Calculated properties

Within PBE, Ni2GaAs (Pmn21, orthorhombic) is found to have an E_form of -0.33 eV atom⁻¹.
Within LDA, the (010) face of HfTiGe2 (Amm2, orthorhombic) (slab thickness = 3.8 Å) is found to have a density of electronic states g(E) within roughly 0.2 eV on either side of the Fermi level of 1.155 states/eV per atom.
The (10-10) face of CoSe (P63/mmc, hexagonal) (slab thickness = 12.3 Å) was studied in PBEsol, where its density of electronic states g(E) within roughly 0.2 eV on either side of the Fermi level equals 0.860 states/eV per atom.
Within PBE, the (100) face of Ruddlesden–Popper Cs2CdCl4 (slab thickness = 13.4 Å) is found to have an ionisation energy of 5.99 eV.